Computed values

Within PET-MAD-S 1.6 (machine-learned potential), AgAu4PdSn2 in Pmm2 is found to have a bulk modulus of 103 GPa. Within PET-OMAD-S (machine-learned potential), RuTa8 in I4/mmm, No. 139 is found to have a bulk modulus of 194 GPa. Within DFT-PBEsol, La2BiAs in P4/mmm is found to have a bulk modulus of 61 GPa. Within PET-MAD-S 1.6 (machine-learned potential), LaHg2Tl in Fm-3m is found to have a bulk modulus of 51 GPa. Pd6Mg2B in Fm-3m was studied in DFT-PBEsol, where its bulk modulus equals 160 GPa. Within DFT-HSE06, ZrLa2O2 in I4/mmm, No. 139 is found to have a bulk modulus of 46 GPa. SbIr7 in Fm-3m, No. 225 was studied in DFT-PBEsol, where its bulk modulus equals 335 GPa. Al2Ni2RhCu in Amm2, No. 38 was studied in MACE-MPA-0 (machine-learned potential), where its bulk modulus equals 156 GPa.